DFT results

[PBE+D3(BJ)] Ta2WMoS8 (Cm), +1.6% isotropic strain within the (001) plane: atomic volume = 18.5 Å³/atom